With r2SCAN-L, we obtain for a (100) film of Au4 Cu5 Zn1 (thickness ≈ 13 Å, indices referred to the ordered cell) a work function of 4.61 eV.
With optB88-vdW, we obtain for the (010) surface of Au1 Pd5 (C2/m, monoclinic) (16.6 Å thin film) a work function of 4.97 eV.
With DFT (PBEsol), we obtain for a (010) film of Al3 Au2 Ni1 Sc2 Zr1 (t_film ≈ 12 Å, surface ∥ parent {10-10}_hex, Cu replacing the outermost Au) a work function of 3.64 eV.
Calculations on the (11-20) surface of Ag1 Pt2 Sc4 Zn1 (R-3m, rhombohedral) (11.6 Å thin film) with hybrid DFT (HSE06) yield a work function of 3.77 eV.
Calculations on the (110) surface of WMoSi2 (P4mm) (6.7 Å film) with DFT (r2SCAN) yield a work function of 4.50 eV.
Calculations on the (001) surface of vanadium tetraphosphide (C2/m, monoclinic) (4.9 Å thin film) with r2SCAN+rVV10 yield a work function of 5.48 eV.
Calculations on the (110) surface of B27-titanium monoboride (8.1 Å thin film) with DFT (r2SCAN) yield a work function of 3.86 eV.
With r2SCAN+SOC, we obtain for the (10-10) surface of Hf2 N3 V1 (P-3m1, trigonal) (8.1 Å thin film) (remark: doubtful) a work function of 3.68 eV.
With hybrid DFT (HSE06), we obtain for a (100) film of C5 Ta4 W1 (parent-cubic {211} orientation, thickness of about 14 Å, with replacement of the outermost tantalum by niobium) a work function of 3.89 eV.
Calculations on the (110) surface of Y3Ru2Ni (P4/mmm) (9.5 Å film) with MVS yield a work function of 3.57 eV.
With DFT (r2SCAN), we obtain for a (11-20) film of Pt2Zn4AlSi (about 10 Å thick (on the ordered crystal's own axes), with Rh for the outermost Pt) a work function of 4.74 eV.
With optB88-vdW, we obtain for the (11-20) surface of In6 Mg1 Sn2 (P-3m1, trigonal) (5.2 Å thin film) a work function of 4.09 eV.